DFT results

Crystal  System  Functional  Remark  Ec,int from the path's maximum slope, forward direction [MV/cm]  Intrinsic coercive field from the maximum slope of the switching path, backward [MV/cm]
HfO2 in the polar orthorhombic Pca2_1 structure with Gd replacing 6.25% and Sc replacing 6.25% of the cations, charge-balanced by vacancies on 3.12% of the O sites  cell relaxed to zero stress, single Hf28Gd2Sc2O62 SQS, all units switched together via the tetragonal structure  DFT (LDA)  the same calculation in r2SCAN+rVV10 missed its lab check; real films switch at far lower fields  9.6  6.0
Ti-alloyed polar Pca2₁ Hf0.5Zr0.5O2 with Ti on 6.25% of cation sites  (001) thin film, in-plane biaxial strain -3%, one Hf15Zr15Ti2O64 quasirandom supercell, homogeneous ferroelectric switching along the polar/spacer layer-exchange path  r2SCAN+rVV10  this method missed its lab check; real films switch at far lower fields  16.9  17.2
wurtzite-structure AlN with an overall cation-site In fraction of 8.33% and the dopants filling adjacent cation layers along c in turn  σ = 0, Al44In4N48 cell, uniform +P → layered hexagonal → −P switching  r2SCAN+rVV10  this method missed its lab check; real films switch at far lower fields  34.1  34.1
polar o-HfO2 with 18.8% of the cations replaced by In and 4.69% of the O sites left vacant as compensation  0 GPa, one Hf26In6O61 quasirandom supercell, spatially uniform +P to −P switching, cross-plane oxygen motion through Pbcm  DFT-r2SCAN  the same calculation in r2SCAN+rVV10 missed its lab check; real films switch at far lower fields  26.2  19.8
polar o-Hf0.5Zr0.5O2 with 6.25% of the cations replaced by Cr and 1.56% of the O sites left vacant as compensation  at zero stress, one Hf15Zr15Cr2O63 SQS realization, spatially uniform switching, roles of polar and spacer layers exchanged  r2SCAN+rVV10  this method missed its lab check; another path to the same state is lower; real films switch at far lower fields  14.7  9.1
Pca2₁ Hf0.5Zr0.5O2 with Al on 3.12% and Ta on 3.12% of the cation sites  at zero stress, one Hf15Zr15AlTaO64 SQS realization, spatially uniform switching, roles of polar and spacer layers exchanged  DFT (LDA)  the same calculation in r2SCAN+rVV10 missed its lab check; another path to the same state is lower; real films switch at far lower fields  17.5  18.3
HfO2 in the polar orthorhombic Pca2_1 structure with Ta replacing 12.5% of the cations and 3.12% of the cation sites left empty for charge compensation  0 GPa, one Hf27Ta4O64 quasirandom supercell, spatially uniform +P to −P switching, cross-plane oxygen motion through Pbcm  DFT-r2SCAN  the same calculation in r2SCAN+rVV10 missed its lab check; real films switch at far lower fields  20.6  22.7
polar o-phase of ZrO2 (Pca2_1) with Sn substituting 6.25% of the cations and 1.56% of the O sites left vacant without charge compensation  at zero stress, one Zr30Sn2O63 SQS realization, spatially uniform switching, roles of polar and spacer layers exchanged  DFT (LDA)  the same calculation in r2SCAN+rVV10 missed its lab check; real films switch at far lower fields  8.8  6.5
polar o-Hf0.5Zr0.5O2 with 3.12% of the cations replaced by Ca and 1.56% of the O sites left vacant as compensation  (001) thin film, in-plane biaxial strain +1%, one Zr16Hf15CaO63 quasirandom supercell, homogeneous ferroelectric switching along the polar/spacer layer-exchange path  DFT-r2SCAN  the same calculation in r2SCAN+rVV10 missed its lab check; real films switch at far lower fields  22.6  20.6
polar o-HfO2 with 6.25% of the cations replaced by La and 1.56% of the O sites left vacant as compensation  cell relaxed to zero stress, single Hf30La2O63 SQS, all units switched together via the tetragonal structure  DFT-r2SCAN  the same calculation in r2SCAN+rVV10 missed its lab check; the tetragonal structure is distorted; real films switch at far lower fields  19.1  10.2
polar o-Hf0.5Zr0.5O2 with 18.8% of the cations replaced by Bi and 4.69% of the O sites left vacant as compensation  at zero stress, one Hf13Zr13Bi6O61 SQS realization, spatially uniform switching, roles of polar and spacer layers exchanged  DFT-PBEsol  the same calculation in r2SCAN+rVV10 missed its lab check; includes an atom's hop to another site; real films switch at far lower fields  10.8  6.4
wurtzite AlN with Si on 18.8% of the cation sites and compensating vacancies on 6.25% of the cation sites  stress-free, one quasi-random Al36Si9N48 cell, uniform polarization reversal through the layered hexagonal structure  DFT-r2SCAN  the same calculation in r2SCAN+rVV10 missed its lab check; real films switch at far lower fields  32.3  33.5
Hf0.5Zr0.5O2 in the polar orthorhombic Pca2_1 structure with Y replacing 6.25% and Ga replacing 6.25% of the cations, charge-balanced by vacancies on 3.12% of the O sites  0 GPa, one Hf14Zr14Y2Ga2O62 quasirandom supercell, spatially uniform +P to −P switching, cross-plane oxygen motion through Pbcm  DFT (LDA)  the same calculation in r2SCAN+rVV10 missed its lab check; real films switch at far lower fields  19.4  10.9
Pca2₁ ZrO2 with La on 6.25% and Ta on 6.25% of the cation sites  0 GPa, one Zr28La2Ta2O64 quasirandom supercell, spatially uniform +P to −P switching, cross-plane oxygen motion through Pbcm  DFT (LDA)  the same calculation in r2SCAN+rVV10 missed its lab check; real films switch at far lower fields  14.5  14.6
Ce-doped o-HfO2 (Pca2₁) at 12.5% of the cation sites, with the dopants layered in successive adjacent cation planes perpendicular to b  zero stress, Hf28Ce4O64 supercell, homogeneous polarization switching via the tetragonal phase  DFT-PBEsol  the same calculation in r2SCAN+rVV10 missed its lab check; real films switch at far lower fields  13.5  13.5
polar o-Hf0.5Zr0.5O2 with 6.25% of the cations replaced by Y and 1.56% of the O sites left vacant as compensation  Hf15Zr15Y2O63 SQS (one configuration), (111) film strained biaxially by +1%, collective polarization reversal, anions crossing the cation planes, Pbcm-mediated  DFT-r2SCAN  the same calculation in r2SCAN+rVV10 missed its lab check; real films switch at far lower fields  18.6  17.6
Ge-alloyed polar Pca2₁ Hf0.5Zr0.5O2 with Ge on 6.25% of cation sites  (111) thin film, in-plane biaxial strain 0%, one Hf15Zr15Ge2O64 quasirandom supercell, homogeneous ferroelectric switching with the path passing through the tetragonal polymorph  r2SCAN+rVV10  this method missed its lab check; real films switch at far lower fields  8.2  8.9
polar orthorhombic (Pca21) ZrO2 with Y on 6.25% of the cation sites and Ta on 6.25% of the cation sites  (001) film at +2% biaxial strain, one quasi-random Zr28Y2Ta2O64 cell, uniform polarization reversal with oxygen crossing the cation planes, through Pbcm  r2SCAN+rVV10  this method missed its lab check; real films switch at far lower fields  13.6  13.7
polar o-phase of ZrO2 (Pca2_1) with Sn substituting 3.12% of the cations and 3.12% of the O sites left vacant without charge compensation  at zero stress, one Zr31SnO62 SQS realization, spatially uniform switching, roles of polar and spacer layers exchanged  r2SCAN+rVV10  this method missed its lab check; real films switch at far lower fields  8.3  8.3
Pca2₁ HfO2 with Lu on 3.12% and Nb on 3.12% of the cation sites  0 GPa, one Hf30LuNbO64 quasirandom supercell, spatially uniform +P to −P switching, cross-plane oxygen motion through Pbcm  DFT-PBEsol  the same calculation in r2SCAN+rVV10 missed its lab check; real films switch at far lower fields  19.5  19.9
Pca2₁ HfO2 with Y on 12.5% and Nb on 12.5% of the cation sites  0 GPa, one Hf24Y4Nb4O64 quasirandom supercell, spatially uniform +P to −P switching, cross-plane oxygen motion through Pbcm  DFT-PBEsol  the same calculation in r2SCAN+rVV10 missed its lab check; real films switch at far lower fields  16.9  17.5
Sc-substituted wurtzite AlN (16.7% cation-site substitution)  (0001) layer under equibiaxial strain of +3%, one Al40Sc8N48 special quasi-random cell, domain-wall-free polarity inversion through the h-BN-like layered structure  DFT-PBEsol  the same calculation in r2SCAN+rVV10 missed its lab check; real films switch at far lower fields  13.1  13.0
Pca2₁ ZrO2 with Lu on 6.25% and Nb on 6.25% of the cation sites  cell relaxed to zero stress, single Zr28Lu2Nb2O64 SQS, all units switched together via the tetragonal structure  DFT-PBEsol  the same calculation in r2SCAN+rVV10 missed its lab check; real films switch at far lower fields  10.1  9.8
ZrO2 in the polar orthorhombic Pca2_1 structure with Ce replacing 6.25% of the cations, the dopants filling adjacent (001) cation planes of the polar phase in turn  Zr30Ce2O64 cell at zero stress, coherent polarization reversal along the Pbcm pathway, O ions moving across the cation planes  DFT-r2SCAN  the same calculation in r2SCAN+rVV10 missed its lab check; real films switch at far lower fields  13.9  13.9